First-principles data

formula & symmetry & system & experiment & functional & remark & result \\
\hline
GaAl2P2Sb & I-4m2 & +3% biaxial strain in the (001) plane, other dimensions held & - & DD-r²SCANH & - & theoretical direct band gap 1.781 eV \\
Mo1 V4 & P-1 & - & - & HSE12s & - & theoretical VBM–CBM gap 0.00 eV \\
V3 Zn1 & Cmmm & - & - & MS-B86bl & - & E$_{form}$ -0.04 eV atom⁻¹ \\
Ge1 Li2 Pb1 S1 Se1 Te2 & Cm & - & - & hybrid DFT (HSE06) & - & maximum phonon frequency at Γ (simulation cell) 368.6 cm^-1; energy of mixing ΔE$_{mix}$ (reference states: Li$_2$PbGeS$_3$Se and Li$_2$PbGeTe$_3$Se, both in space group Cm) 12.96 meV per atom \\
Cs1 F6 Ge2 Na1 & Pm & - & - & r²SCAN+D3(BJ)-ATM+SOC & - & E$_{form}$ -2.57 eV atom⁻¹ \\
As1 P1 Sc2 Se6 Te2 & P1 & - & - & DFT-PBEsol & - & E$_{form}$ -0.52 eV atom⁻¹ \\
Si & C2/m & external pressure of 1 GPa & Si (Fd-3m) at ambient pressure: highest zone-centre phonon 520 cm⁻¹ (Raman scattering) & DFT (r2SCAN) & without LO-TO splitting & top zone-centre optical mode 549 cm^-1 \\
Al3 Fe1 Mn2 & P4/mmm & - & - & DFT (r2SCAN) & doubtful: it relaxed to a cell whose proportions differ from the given one's by over 8% & frequency of the lowest Γ-point optical mode (negative values denote imaginary frequencies) 145.6 cm^-1 \\
Nb1 Ta1 & P2$_1$/m & - & - & PBEsol+DMFT & - & theoretical VBM–CBM gap 0.00 eV \\
ZrAuCu2 & Pmm2 & on the lattice of ZrAuAg2 & - & HSEsol+SOC & - & theoretical VBM–CBM gap 0.00 eV \\
Ba2Ag5BiS6 & C2/m & - & - & rev-vdW-DF2 & doubtful: it includes the strain energy of another functional's geometry & E$_{form}$ -0.84 eV atom⁻¹ \\
Ga1 I2 In1 Se2 & Cm & - & - & HSE06+D3(BJ) & - & bulk modulus B 19 GPa \\
stannite Cu$_2$HgSnSe$_4$ & - & +4.5% [001]/[110] shear strain & - & DFT-PBEsol & - & frequency of the lowest Γ-point optical mode (negative values denote imaginary frequencies) 35.74 cm^-1 \\
Ge1 Ni1 Sc1 & Pnma & at the lattice parameters of TiNiGe & - & DFT (r2SCAN) & - & theoretical VBM–CBM gap 0.00 eV \\
K2 Pb1 Sb2 Sn1 & P3m1 & - & - & DFT (LDA) & without LO-TO splitting & top zone-centre optical mode 177 cm^-1 \\
Mg1 S2 Se2 Te2 Zn5 & C2 & - & - & MACE-MPA-0 (machine-learned potential) & - & transverse wave speed c$_T$ in a polycrystalline solid 2.142 km/s; elastic Debye temperature θ$_D$ 243.9 K \\
h-BN & - & +1% strain along the [11-20] axis, no transverse cell relaxation & - & rev-vdW-DF2 & - & frequency of the lowest Γ-point optical mode (negative values denote imaginary frequencies) 49.34 cm^-1 \\
alpha-YC$_2$ & - & +1% (001) biaxial strain & - & DFT-PBEsol & without LO-TO splitting & top zone-centre optical mode 1651 cm^-1 \\
Co1 In2 Ni2 & P3m1 & - & - & PBEsol+DMFT & - & largest screened d-shell local moment in the paramagnetic phase 0.580 μ_B; maximum equal-time d-shell moment 1.484 μ_B; quasi-particle mass in units of the bare band mass 1.904 \\
C2 Ti2 W1 & R3m & - & - & DFT-PBEsol & - & C33 475.5 GPa; C44 138.6 GPa; Voigt-Reuss-Hill Poisson ratio ν$_{VRH}$ 0.262; aggregate compressional wave velocity V$_P$ 7.071 km/s; transverse wave speed c$_T$ in a polycrystalline solid 4.014 km/s; elastic Debye temperature θ$_D$ 590.8 K \\
Al1 Ga2 In1 Sb4 & P-42m & under biaxial strain of +2% in the (001) plane, other dimensions fixed & - & SevenNet-l3i5 (machine-learned potential) & - & frequency of the lowest Γ-point optical mode (negative values denote imaginary frequencies) 47.00 cm^-1 \\
Hf2ZrCN2 & P3m1 & -1.5% uniaxial strain along [11-20] & - & DFT (r2SCAN) & - & frequency of the lowest Γ-point optical mode (negative values denote imaginary frequencies) 97.25 cm^-1 \\
Ti3Pd5 & P4/mmm & - & - & PET-MAD-S 1.6 (machine-learned potential) & - & V/N 15.4 Å³ per atom \\
Ga5P4Sb & R3m & - & - & SCAN & doubtful: it includes the strain energy of another functional's geometry & E$_{form}$ -0.34 eV atom⁻¹ \\
Hf1 O6 Ti1 Zn2 & R3 & - & - & r²SCAN+rVV10 & - & theoretical VBM–CBM gap 3.49 eV \\
delafossite ScCuO$_2$ & R-3m & - & - & HISS & without LO-TO splitting & top zone-centre optical mode 724 cm^-1 \\
TaPd5 & Cmmm & +0.8% biaxial strain in the (010) plane & - & GAM & - & theoretical VBM–CBM gap 0.00 eV \\
Ag2 Cu1 Ru1 & I-4m2 & - & - & DFT-PBEsol & - & density of electronic states g(E) within roughly 0.2 eV on either side of the Fermi level 1.102 states/eV per atom; mean Fermi velocity ⟨v$_F$⟩ 1.863 10⁵ m/s; spin polarisation in the vicinity of the Fermi level -46.20 %; G$_H$ 43.90 GPa; Young's modulus (Voigt–Reuss–Hill average) 120.3 GPa; maximum atom-resolved spin moment 1.022 μ_B \\
C1 In1 Ti2 Zr1 & P4/mmm & - & - & rev-vdW-DF2 & - & density of electronic states g(E) within roughly 0.2 eV on either side of the Fermi level 0.808 states/eV per atom \\
Mg5ZnS2Te4 & P3m1 & -1.2% biaxial strain in the (0001) plane & - & DFT-PBEsol & without LO-TO splitting & top zone-centre optical mode 370 cm^-1 \\
Ru2 Sc3 Tl1 & P4/mmm & at the lattice parameters of Sc$_3$Ru$_2$Al & - & DFT (r2SCAN) & - & density of electronic states g(E) within roughly 0.2 eV on either side of the Fermi level 0.390 states/eV per atom \\
In4Se3S & R3m & +0.5% uniaxial strain along [11-20] & - & r²SCAN+D3(BJ)-ATM & - & V/N 29.0 Å³ per atom \\